Calculated properties

| Compound | Symmetry | System | Method | Remark | Stable dopant charge state q (the only one) [e] |
|---|---|---|---|---|---|
| Bi1 Sb1 Te3 | P2/m | P-for-Sb substitution, an ordered alloy | hybrid DFT (HSE06) | this method missed its lab check | 0.00 |
| luzonite Ga3AlAs4 | P-43m | interstitial Ar, an ordered alloy | hybrid DFT (HSE06) | a lower state may be missing; this method missed its lab check | 0.00 |